## gaseous Sn(dmamp)2, name: bis(1-dimethylamino-2-methyl-2-propoxo)tin
binary-encounter-Bethe (BEB) theory on Hartree-Fock orbitals with an ωB97M-V threshold results
remark: not checked against measurements
total ionization cross section at an incident electron energy of 8 eV: 0.262 Å²
total ionization cross section at an incident electron energy of 10 eV: 0.922 Å²
total ionization cross section at an incident electron energy of 12 eV: 2.03 Å²
total ionization cross section at an incident electron energy of 15 eV: 5.13 Å²
total ionization cross section at an incident electron energy of 20 eV: 13.8 Å²
total ionization cross section at an incident electron energy of 30 eV: 27.3 Å²